{"compound": "Al2InP2Sb", "space_group": "Cm", "system": "-1.2% [100] uniaxial strain", "method": "SOGGA11-X", "calculated smallest direct gap [eV]": 3.463}